Simulation summary

Compound; System; Method; Remark; Post-impact energy of the relaxed slab and all species leaving it, kinetic energy excluded, with respect to the original slab and the isolated projectile [eV]
surface obtained by adding 10.2 Cl atoms per nm² to pristine Si(100) with tilted dimers in p(2×2) order; one impact of a neutral 25 eV Ar atom, normal incidence, impact line 1.95 Å from a Cl atom 1.1 Å below the top and 1.75 Å from a Si atom 4.3 Å below the top, slab at 0 K; r2SCAN+rVV10 on r2SCAN geometries; "not checked against measurements; a longer run might end differently; one trajectory, not a mean"; 0.91